Computed values

formula; space group; functional; softest optical mode frequency at q = 0 (negative if unstable) [cm^-1]
Ga5P4Sb; Cm; GFN1-xTB (tight binding); 43.36